Simulation summary

MACE-MPA-0 (machine-learned potential) run on Al2GaPAs2 (No. 44) (remark: without LO-TO splitting) finished: highest zone-center phonon frequency = 396 cm-1
MACE-MPA-0 (machine-learned potential) run on NaTbTe2 (No. 166) (remark: without LO-TO splitting) finished: highest zone-center phonon frequency = 155 cm-1